Simulation summary

According to DFT-r2SCAN, slip by 1/2[1-10] on (111) in GaSb in F-43m (in the shuffle set, with 2×10²⁰ free electrons per cm³) (remark: not checked against measurements) has a γ_us (normal relaxation only) of 1013 mJ/m², a normalised shear displacement at the peak of the γ-line, out-of-plane relaxation only of 0.5 and an ideal shear strength (atoms relaxed only normal to the slip plane) of 7.87 GPa.
At the PBEsol on r2SCAN geometries level, the γ-line for a rigid shift of 1/3[11-20] on the (0001) plane of niobium disilicide in P6_222, #180 (interlayer distance across the slip plane: 2.19 Å) (remark: not checked against measurements) shows a γ_us (normal relaxation only) of 2101 mJ/m².
At the LDA on r2SCAN geometries level, the γ-line for a rigid shift of 1/2[1-10] on the (111) plane of silicon in Fd-3m, #227 (shuffle-type slip, interplanar direction compressed by 3%, energy counted with the work against the fixed normal stress) (remark: not checked against measurements) shows a γ_us (normal relaxation only) of 1357 mJ/m².
At the DFT-r2SCAN level, slip by 1/6[11-2] on (111) in Ni3Si in Pm-3m (between atomic planes 2.00 Å apart) (remark: not checked against measurements; the energy rises all the way to the end) shows a γ_us (normal relaxation only) of 709 mJ/m² and a normalised shear displacement at the peak of the γ-line, out-of-plane relaxation only of 1.
At the DFT-r2SCAN level, slip by 1/2[1-10] on (111) in BAs in F-43m (in the shuffle set, with 2×10²⁰ free electrons per cm³) (remark: not checked against measurements) shows a γ_us (normal relaxation only) of 3015 mJ/m², a normalised shear displacement at the peak of the γ-line, out-of-plane relaxation only of 0.5 and an ideal shear strength (atoms relaxed only normal to the slip plane) of 30.52 GPa.
According to LDA on r2SCAN geometries, the γ-line for a rigid shift of 1/2[1-10] on the (111) plane of calcium fluoride in Fm-3m, #225 (short-spacing cut, adjacent atomic layers separated by 0.79 Å) (remark: not checked against measurements; the crystal is soft or unstable, so it depends on the cell's height) has a γ_us (normal relaxation only) of 2583 mJ/m².
At the LDA on r2SCAN geometries level, slip by 1/2[1-10] on (111) in ZnS in F-43m (in the shuffle set, with 2×10²⁰ free holes per cm³) (remark: not checked against measurements) shows an unstable SFE with both in-plane and out-of-plane relaxation of 868 mJ/m².
At the PBEsol on r2SCAN geometries level, slip by [0001] on (10-10) in GaAs in P63mc (between atomic planes 2.31 Å apart) (remark: not checked against measurements; the true top may lie between two points) shows a γ_us (normal relaxation only) of 1298 mJ/m².
According to RPBE on r2SCAN geometries, slip by 1/6[11-2] on (111) in Au in Fm-3m (remark: not checked against measurements) has a γ_us (normal relaxation only) of 66.1 mJ/m² and a γ-surface energy at the full slip vector, atoms relaxed only perpendicular to the slip plane of 25.5 mJ/m².
According to HSE06 on r2SCAN geometries, the γ-line for a rigid shift of 1/2[1-10] on the (111) plane of indium(III) arsenide in F-43m, #216 (shuffle-set slip, in-plane biaxial strain of −2% (negative = compressive)) (remark: not checked against measurements; the cell has little or no gap) has a γ_us (normal relaxation only) of 854 mJ/m².
According to DFT-r2SCAN, the γ-line for a rigid shift of 1/3[-12-10] on the (10-10) plane of indium(III) nitride in P6_3mc, #186 (cut between planes with d = 2.05 Å, electron carrier density 2×10²⁰ cm⁻³) (remark: not checked against measurements) has a γ_us (normal relaxation only) of 1495 mJ/m², a normalised shear displacement at the peak of the γ-line, out-of-plane relaxation only of 0.5 and an ideal shear strength (atoms relaxed only normal to the slip plane) of 13.83 GPa.
According to PBEsol on r2SCAN geometries, the γ-line for a rigid shift of 1/2[1-10] on the (111) plane of zinc(II) selenide in F-43m, #216 (shuffle-type slip, both in-plane axes elongated by 2%) (remark: not checked against measurements) has an unstable SFE with both in-plane and out-of-plane relaxation of 736 mJ/m².